r2SCAN gives a neutral Te vacancy defect in Cd3 Se2 Te1 (space group Cmc2_1, orthorhombic) (supercell of 36 atoms) a mean outward shift of the defect site's first shell of neighbours of -0.372 Å and a largest shift of a host atom of 1.074 Å.
PBE+D3(BJ) gives neutral antisite Bi on the Sb sublattice in Bi1 Sb1 Te3 (space group C2/m, monoclinic) (supercell of 30 atoms) a mean outward shift of the defect site's first shell of neighbours of 0.055 Å and a largest shift of a host atom of 0.076 Å.
PBEsol gives neutral antisite Sn on the Si sublattice in ordered Sn0.5Si0.5O2 (space group Cmmm, orthorhombic) (24-atom simulation cell, +1% equibiaxial strain parallel to (001), a {001} plane of the underlying tetragonal lattice) a mean outward shift of the defect site's first shell of neighbours of 0.175 Å and a largest shift of a host atom of 0.207 Å.
LDA predicts that a neutral Mo vacancy defect (site 1 of 2) in ordered W0.5Mo0.5N (space group P3m1, trigonal) (supercell of 32 atoms) has a mean outward shift of the defect site's first shell of neighbours of 0.020 Å and a largest shift of a host atom of 0.166 Å.